| Compound | Space group | Method | Mean density of states in a window of roughly ±0.4 eV centred on EF [states/eV per atom] | Electron spin polarization in an energy window around EF [%] | Maximum atom-resolved spin moment [μ_B] | Alloy formation enthalpy from the P-6m2 parent compounds Co3Cu and Co3Pd [meV atom⁻¹] |
|---|---|---|---|---|---|---|
| Co12Cu3Pd | P-6m2 | PBEsol | 0.972 | -52.22 | 1.562 | -11.58 |